DFT results

crystal & symmetry & case & method & remark & E$_{surf}$ [J m⁻²] & experiment \\
\hline
Al$_{2}$Cu (1 1 0) surface & #47 & d$_{slab}$ = 6.5 Å & GGA-PBEsol & - & 1.0 & - \\
SiC (1 0 0) surface & #40 & d$_{slab}$ = 8.6 Å & AM05 & doubtful: it includes the strain energy of another functional's geometry & 0.6 & SiC (hexagonal, P63mc): mean surface energy 3 J/m² \\
Fe$_{2}$PtCo (1 1 0) surface & #47 & d$_{slab}$ = 8.5 Å & EAM (force field) & - & 2.1 & - \\
Li$_{2}$NbBiO$_{6}$ (11$\bar{2}$0) surface & #148 & d$_{slab}$ = 5.2 Å & GGA-PBE & doubtful: it includes the strain energy of another functional's geometry & 0.7 & - \\
MgPb$_{4}$SnS$_{6}$ (1 1 0) surface & #10 & d$_{slab}$ = 7.2 Å & GGA-PBEsol & doubtful: it includes the strain energy of another functional's geometry & 0.4 & - \\
SrAg$_{2}$ (1 1 0) surface & #74 & d$_{slab}$ = 8.0 Å & MACE-MPA-0 (machine-learned potential) & - & 0.6 & - \\
HfSnO4 & P21/c & (001) surface, 5.4 Å film & MACE-MPA-0 (machine-learned potential) & - & 1.2 & - \\
W$_{3}$Mo$_{4}$ (0 0 1) surface & #12 & d$_{slab}$ = 5.2 Å & PET-MAD-S 1.6 (machine-learned potential) & - & 3.5 & - \\
AlB2-type ThAl$_{2}$ (11$\bar{2}$0) surface & - & d$_{slab}$ = 11.0 Å & SevenNet-l3i5 (machine-learned potential) & - & 1.2 & - \\
ZrWC$_{2}$ (11$\bar{2}$0) surface & #187 & d$_{slab}$ = 7.6 Å & MACE-MPA-0 (machine-learned potential) & - & 2.5 & - \\
NbWSi$_{4}$ (1 0 0) surface & #12 & d$_{slab}$ = 16.0 Å & PET-MAD-S 1.6 (machine-learned potential) & - & 2.0 & - \\
ZnS & P42/mnm & (001) surface, 11.4 Å film & r²SCAN & - & 0.6 & - \\
CoCu (11$\bar{2}$0) surface & #187 & d$_{slab}$ = 4.9 Å & GGA-PBEsol & - & 2.3 & - \\
W$_{3}$Ge$_{2}$Si$_{4}$ (1 0 0) surface & #42 & d$_{slab}$ = 6.9 Å & optB86b-vdW & doubtful: it includes the strain energy of another functional's geometry & 2.4 & - \\
Ga3AlAs4 & Cm & (010) surface, 10.2 Å film & GGA-PBE & - & 0.6 & - \\
PdNiSi$_{2}$ (0 1 0) surface & #26 & d$_{slab}$ = 17.5 Å & GGA-PBEsol & - & 2.0 & - \\
wurtzite AlSb (11$\bar{2}$0) surface & - & d$_{slab}$ = 8.7 Å & r²SCAN & - & 0.6 & - \\
TiVSi$_{4}$ (0 1 0) surface & #38 & d$_{slab}$ = 7.0 Å & r²SCAN & - & 1.9 & - \\
Ru$_{2}$GeSi (1 0 0) surface & #4 & d$_{slab}$ = 9.5 Å & PET-OMAD-S+D3(BJ) (machine-learned potential) & - & 2.8 & - \\
InI (1 0 0) surface & #63 & d$_{slab}$ = 9.5 Å & PET-OMAD-S (machine-learned potential) & - & 0.2 & - \\
wurtzite CdS & P63mc & (11-20) surface, 6.2 Å film & Stillinger-Weber (force field) & - & 0.9 & - \\
FeCoB (1 1 0) surface & #69 & d$_{slab}$ = 7.2 Å & GGA-PBE & - & 2.5 & - \\
Al$_{2}$Ga$_{2}$P$_{2}$AsSb (0 1 0) surface & #8 & d$_{slab}$ = 6.0 Å & CHGNet 0.3.0+D3(BJ) (machine-learned potential) & - & 0.7 & - \\
LuF3 & P-3c1 & (0001) surface, 3.4 Å film & GGA-PBE & - & 0.4 & - \\
ferroelectric LiNbO$_{3}$ (11$\bar{2}$0) surface & #161 & d$_{slab}$ = 7.7 Å & AM05 & doubtful: it includes the strain energy of another functional's geometry & 1.2 & - \\
NiCu (1 0 0) surface & #12 & d$_{slab}$ = 13.6 Å & EAM (force field) & - & 1.9 & - \\
Y$_{2}$O$_{3}$ (0001) surface & #167 & d$_{slab}$ = 10.0 Å & GGA-PBEsol & - & 1.5 & Y2O3 (cubic, Ia-3): mean surface energy 1.66 J/m² (surface enthalpy) \\
NaBaP & P-62m & (10-10) surface, 13.6 Å film & r²SCAN & - & 0.6 & - \\
GaInN$_{2}$ (11$\bar{2}$0) surface & #166 & d$_{slab}$ = 6.3 Å & PET-OMAD-S+D3(BJ) (machine-learned potential) & - & 2.0 & - \\
WP (1 0 0) surface & #109 & d$_{slab}$ = 4.8 Å & r²SCAN & doubtful: it includes the strain energy of another functional's geometry & 2.5 & - \\
hcp Zn (10$\bar{1}$0) surface & - & d$_{slab}$ = 11.5 Å & GGA-PBE & - & 0.5 & Zn (P63/mmc): mean surface energy 0.83 J/m² (at melting point) \\
YTaO4 & P21 & (100) surface, 15.5 Å film & RPBE & doubtful: it includes the strain energy of another functional's geometry & 0.9 & - \\